Simulation summary

amorphous InGaZnO_x (In/Ga/Zn molar ratio 10/1/1), Zn atom (neighbours O at 1.89, 1.95, 1.96 and 1.96 Å; nearest metal In at 2.91 Å), pristine, quenched model 6 by r2SCAN ΔSCF (remark: not checked against measurements; a learned potential made the glass) -> Zn 2p core-level shift (CLS) from the mean Zn binding energy in the pristine film -0.55 eV
cubic Cu (Fm-3m), cleavage through a sheet of Mn on Cu sites in the (100) plane, Γ_Mn = 3.92 nm⁻² (1 per 4 primitive 2D cells), cell charge q = 0, cleaved between atomic planes spaced by 1.79 Å by RPBE on rescaled r2SCAN geometries (remark: not checked against measurements) -> relaxed cleavage energy (sum over both faces) 2.55 J m⁻²
Al(CH3)2Cl + H2O2 → Al(CH3)(OOH)Cl + CH4 (gas-phase protonolysis) by ωB97M-V//ωB97X-D3(BJ) -> reaction enthalpy ΔHr (298 K) -149.5 kJ/mol, reaction free energy ΔG at 100 °C and 1 bar -136.2 kJ/mol, reaction free energy ΔG at 200 °C and 1 bar -132.9 kJ/mol, reaction free energy ΔG at 300 °C and 1 bar -129.6 kJ/mol, reaction free energy ΔG at 400 °C and 1 bar -126.2 kJ/mol
additional yttrium atom in the amorphous Ru50Ti50 matrix, inserted into the largest voids, then relaxed, average over sites by r²SCAN (remark: a learned potential made the glass) -> Y Bader charge in the transition state for the lowest-barrier migration hop 1.32 e, Y Bader volume in the transition state for the lowest-barrier migration hop 15.1 Å^3, magnetic moment of Y at the easiest hop's saddle 0 μ_B, nearest-neighbour distance of Y at the saddle point of the lowest-barrier hop 2.65 Å
aqueous [TaO(C5H7O2)2(OH)], distorted octahedral, singlet, ligand bound by 4 carbonyl O; ligand, in any protonation state: acetylacetonate by ωB97M-V/SMD//B3LYP-D4 with no outer waters -> HOMO energy -9.282 eV, ε_LUMO (orbital may be diffuse) 0.030 eV, solvation energy ΔE_solv in implicit solvent -98.1 kJ/mol, μ 14.07 D
(101)-oriented α-cristobalite SiO2 with a single-silanol surface concentration of 4.9 × 10¹⁴ cm⁻², O atom (in C12H21O5Ti; bonded to O and C; one of 2 alike) of the adsorbed product of the step O-Ti(C5Me5)(OMe)2* + O3 → O-Ti(OMe)2(C5Me5O3)* (earlier: Ti(C5Me5)(OMe)3 binds at O-H and loses OMe as MeOH), adsorption density 0.61 nm⁻² by PBEsol ΔSCF on r2SCAN+rVV10 geometries (remark: not checked against measurements; the product may have lower forms; less sure, as electrons probably drifted into a level that the hole pulls down) -> O 1s core-electron binding energy shift (ΔCEBE) relative to O bound to O in an isolated O3 molecule -2.94 eV
reaction RhCp(CO)2* → Rh(cyclo[CCHCHCHCH])(CO)2* + H* on Rh(211) precovered with 11.2 H per nm², in-plane cell area 1.78 nm² by harmonic transition-state theory on RPBE//rev-vdW-DF2 (remark: the barrier may be too low, as DFT didn't follow the whole path; DFT didn't follow the whole path; the saddle is mainly another motion than the bond's breaking; may be too fast, as any rise to the separated fragments isn't counted) -> log10(sr) at 300 °C, with sr the reactive sticking coefficient without blocking by the layer -1.5
gaseous Sc(SiMe3)Cl2, name: dichloro(trimethylsilyl)scandium by G0W0@ωB97X-D3(BJ)//ωB97X-D3(BJ) (remark: not checked against measurements) -> ionisation energy of occupied level 7, counted from the highest, degenerate levels grouped 13.7 eV, ionisation energy of occupied level 8, counted from the highest, degenerate levels grouped 14.4 eV, ionisation energy of occupied level 9, counted from the highest, degenerate levels grouped 15.4 eV, ionisation energy of occupied level 10, counted from the highest, degenerate levels grouped 22.0 eV, ionisation energy of occupied level 11, counted from the highest, degenerate levels grouped 22.8 eV, ionisation energy of occupied level 12, counted from the highest, degenerate levels grouped 24.1 eV
elementary step CH2CHCCH* + * → CHCHCCH* + H* on Ir(100) by harmonic transition-state theory on optB88-vdW//rev-vdW-DF2 (remark: the same calculation in rev-vdW-DF2 missed its lab check on barriers) -> log10 of the rate constant of the forward reaction in s⁻¹ at 200 °C 10.2, log10 of the rate constant of the forward reaction in s⁻¹ at 300 °C 10.7, log10 of the rate constant of the forward reaction in s⁻¹ at 400 °C 11.1, log10 kb (s⁻¹ per site, unit coverages) at 300 °C 7.6, log10 of the reaction probability per incident gas molecule at 300 °C 0.0
encounter complex for gas-phase conversion of AlF3 and BBr3 into AlBrF2 and BBr2F by ligand exchange, calculated as a singlet by PW6B95-D3(BJ)//ωB97X-D3(BJ) (remark: not checked against measurements) -> H(298 K) − ΣH(free reactants, 298 K) -46.6 kJ/mol
non-crystalline In-Zn oxide of metal composition In:Zn = 1:5, Zn atom (bonded to 4 O; 3.21 Å from the defect) at interstitial H (charge -1; as a hydroxyl; nearest metals Zn at 2.5 Å, Zn at 2.5 Å, Zn at 2.6 Å, Zn at 2.7 Å and In at 2.9 Å) by HSE06 on r2SCAN geometries (remark: such values missed their lab check; a learned potential made the glass; it may ionize in a larger cell; metals trap two of the electrons, and in HSE06 such forms are almost never as stable as charge +1; includes a lasting rearrangement of the glass) -> C_Q(⁶⁷Zn) 7.8 MHz
bare amorphous InGaZnO4, recoil ejection of Zn from the surface, kick along the outward normal to the Zn atom, which has 3 Zn-O bonds to the surface and lies 1.55 Å below the highest atom, 1.16 nm² cell at 0 K by RPBE on r2SCAN geometries (remark: not checked against measurements; a learned potential made the glass) -> rigid dissociation energy for loss of neutral Zn (no atoms relaxed) 5.42 eV
C_O point defect close to the interface of amorphous HfO2 on amorphous In3GaZn2O8, d_int = 0.5 Å (in a-In3GaZn2O8, from interface #1) by r²SCAN (remark: one site in one model; a metastable level in HSE06; the glass itself may hold the carrier; includes a wider rearrangement of the stack; the same calculation in HSE06 missed its lab check) -> +3/+2 trap level above the valence band edge of amorphous In3GaZn2O8 0.80 eV
hydroxylated hexagonal La2O3(0001), with 10.0 OH per nm², O atom (in C2H3O2; bonded to C, and to La of the surface; accepting an H bond from O; one of 2 alike) of reacted acetic acid (split into C2H3O2 (on La) and H (on O)), coverage 0.83 per nm² by r2SCAN ΔSCF on r2SCAN+rVV10 geometries (remark: not checked against measurements; one of several forms of this termination; the surface is metastable, as it has a lower form; other products may be lower) -> initial-state term of ΔEB(O 1s) relative to O attached to C in AcOH gas -1.06 eV
reactant complex of the gas-phase silylation Co(acac)2 + SiHCl3 → Co(SiCl3)(acac) + Hacac, quartet; Hacac: acetylacetone (enol), acac: acetylacetonate by PW6B95-D3(BJ)//ωB97X-D3(BJ) (remark: not checked against measurements) -> H(298 K) − ΣH(free reactants, 298 K) -27.4 kJ/mol
α-Al2O3 (R-3c), Y on Al's site next to interstitial H, charge 0, spin 1/2, about C1 symmetry, nucleus: H with 2 Al at 1.91 to 2.00 Å and 6 O at 2.00 to 2.11 Å, part of the defect and with the most spin by DD-PBE0 on HSE06 geometries (remark: this charge is never the stable one) -> isotropic ¹H HFCC a_iso 1433 MHz, ¹H anisotropic hyperfine constant b (A∥ = a + 2b) 7.43 MHz, net spin within the atom's Voronoi cell 0.670 electrons